At the HSE level, Rh4Au2Ni5 (space group P-1) (remark: doubtful: the cell isn't fully relaxed) shows an energy of formation of -0.07 eV/atom.